Simulation summary

Q: What does DFT-HSE06 give for Cu_Ag in LaY4Ag intermetallic in P4/mmm (1 out of 4)?
A: The substitutional energy is 0.2 eV.

Q: What does MACE-MPA-0 (machine-learned potential) give for Mo_Ge in iron germanide Fe13Ge3 in Pm-3m (1 out of 6)?
A: The substitutional energy is 0.8 eV.

Task: estimate the MACE-MPA-0 (machine-learned potential) result for K substituting for Cs in Cs2ZrBr5I in I4mm (1 in 8).
Answer: substitutional energy 0.4 eV

Q: What does rev-vdW-DF2 give for Ta substituting for Sc (14-fold site) in Sc3VRu4 in P4/mmm (1 in 12) (remark: doubtful: it includes the strain energy of another functional's geometry)?
A: The substitutional energy is -0.3 eV.

Q: What does MS-PBEl give for As_Pt in L12 TiPt3 in Pm-3m (1 out of 24)?
A: The substitutional energy is 2.6 eV.

Q: What does DFT-HSE06 give for Co_Fe in barium ruthenium iron oxide Ba3RuFe2O9 in P-3m1 (1 out of 4) (remark: doubtful: it includes the strain energy of another functional's geometry)?
A: The substitutional energy is 1.6 eV.

Q: What does DFT-PBEsol give for Tl_Al (13-fold site) in Mn2FeAl3 intermetallic in P4/mmm (1 out of 12)?
A: The substitutional energy is 2.8 eV.

Q: What does r2SCAN+rVV10 give for Hg_In (site 2 of 2) in thallium indium iodide TlIn4I5 in C2/m (1 out of 12)?
A: The substitutional energy is 1.0 eV.

Q: What does DFT-HSE06 give for Cd substituting for Ga in In2Ga2PAs3 in P-4m2 (1 in 8) (remark: doubtful: it includes the strain energy of another functional's geometry)?
A: The substitutional energy is 1.4 eV.

Q: What does SevenNet-0 (machine-learned potential) give for Ti_In in InAl4P2As3 in I-4m2 (1 out of 5)?
A: The substitutional energy is -0.6 eV.

Q: What does DFT-HSE06 give for Se_Cl (site 1 of 6) in potassium technetium chloride KTcCl3 in Cc (1 out of 24)?
A: The substitutional energy is 1.5 eV.

Task: estimate the DFT-r2SCAN result for Si_As in InAl2As2Sb in I-4m2 (1 out of 10) (remark: doubtful).
Answer: substitutional energy 1.9 eV

Q: What does PET-OMAD-S (machine-learned potential) give for Sc_Zr in yttrium zirconium nitride YZr3N4 in Pm-3m (1 out of 12)?
A: The substitutional energy is -0.3 eV.

Q: What does SOGGA give for I_S (site 5 of 10) in tantalum niobium molybdenum sulfide Ta2NbMo2S10 in P1 (1 out of 20) (remark: doubtful: it includes the strain energy of another functional's geometry)?
A: The substitutional energy is 0.2 eV.

Q: What does DFT-PBEsol give for Ni_Co in MnCoPtZn intermetallic in F-43m (1 out of 8)?
A: The substitutional energy is -0.4 eV.

Task: estimate the r2SCAN+rVV10 result for Pd_Cu in Cu2CdGeTe4 in I-42m (1 out of 8) (remark: doubtful: it includes the strain energy of another functional's geometry).
Answer: substitutional energy 0.3 eV

Q: What does SevenNet-0 (machine-learned potential) give for Fe substituting for Cu in CuCr2Te4 in I41/amd (1 in 4)?
A: The substitutional energy is 0.8 eV.

Q: What does DFT-PBEsol give for Al_Zn in cadmium mercury zinc telluride CdHgZn2Te4 in Pmm2 (1 out of 8) (remark: doubtful)?
A: The substitutional energy is 0.6 eV.

Q: What does DFT-HSE06 give for Mo substituting for Zn in LiNbO3-type ZnTiO3 in R3c (1 in 8) (remark: doubtful: it includes the strain energy of another functional's geometry)?
A: The substitutional energy is 1.1 eV.

Q: What does DFT-PBEsol give for Li substituting for Au in Sr2Pt3AuSi4 in P-4m2 (1 in 4)?
A: The substitutional energy is 0.1 eV.

Task: estimate the DFT-HSE06 result for Sn_Fe (site 2 of 2) in angelellite (Fe4As2O11) (1 out of 8) (remark: not the ground state; doubtful: it includes the strain energy of another functional's geometry).
Answer: substitutional energy 0.9 eV

Q: What does PBEsol+SOC give for Ag_Mg in magnesium arsenide Mg4As3 in I-43d (1 out of 16)?
A: The substitutional energy is 0.7 eV.

Task: estimate the DFT-r2SCAN result for Pd substituting for Ir in YIrAl4Si2 in P4/mmm (1 in 4).
Answer: substitutional energy 1.1 eV

Task: estimate the r2SCAN+SOC result for Al substituting for Ga (site 1 of 3) in Y2AuZn3Ga4 in C222 (1 in 12) (remark: doubtful: it includes the strain energy of another functional's geometry).
Answer: substitutional energy 0.0 eV